Calculated properties

compound & system & theory & remark & result \\
\hline
Si(100)-(2×1), with one F on each dimer atom & one impact of a neutral 25 eV Ar atom, incident along the normal, aimed at a point 0.1 Å from the middle of the widest gap between the top atoms, on a line that passes 1.89 Å from Si 1.2 Å below the top and 0.15 Å from Si 2.5 Å below the top, slab at 0 K, depths below the host's highest atom, negative above it & r2SCAN molecular dynamics & the slab is thin for this impact; one trajectory, not a mean & depth of the projectile (at 37.6 fs) 0.50 Å; depth of the projectile (at 46 fs) 1.12 Å; depth of the projectile (at 130.5 fs) 1.98 Å; depth of the projectile (at 256.5 fs) 2.70 Å; depth of the projectile (at 424.5 fs) 3.57 Å; depth of the projectile (at 550.5 fs) 3.37 Å \\
bare Cu(111) slab & one impact of a neutral 15 eV Ar atom, at normal incidence, aiming point 0.1 Å from the highest Cu atom, line of incidence 0.10 Å from surface Cu and 1.36 Å from Cu at a depth of 2.1 Å, substrate at 0 K, depths relative to the highest substrate atom, positive into the substrate & r2SCAN molecular dynamics & one trajectory, not a mean & depth of the projectile (at 1.3 fs) -3.99 Å; depth of the projectile (at 8.9 fs) -3.34 Å; depth of the projectile (at 16.6 fs) -2.69 Å; depth of the projectile (at 24.4 fs) -2.04 Å; depth of the projectile (at 35.1 fs) -1.37 Å; depth of the projectile (at 60.2 fs) -1.88 Å \\